Hf₃Ru₄Sb (R3̄m)
functional: PBEsol+DMFT
calculated energy band gap: 0.00 eV

NO₂Ti₃ (P3̄m1)
functional: HISS
calculated energy band gap: 0.00 eV